Calculated properties

DFT-PBEsol run on AsBrZn₂ in I4̄2d (remark: doubtful) finished: static dielectric constant = 14